DFT results

the reaction Mo(NH3)(PF3)4* → Mo(PF3)4* + NH3* on Mo/N-terminated β-Mo2N(001) by rev-vdW-DF2 (remark: further bonds break past the saddle) → Mo-N distance in the transition state (breaking bond) 2.62 Å, magnitude of the transition state's imaginary frequency (rigid slab) 195 cm-1, net Bader charge on the adsorbate in the transition state -0.94 e, zero-point correction to the forward barrier -0.06 eV